Calculated properties

Crystal & Space group & Theory & Heat of formation [eV atom⁻¹] \\
\hline
AlO$_2$STi$_4$ & #187 & PBEsol & -1.74 \\
SrCa3Zn6Ga2 & R3m & PBEsol & -0.30 \\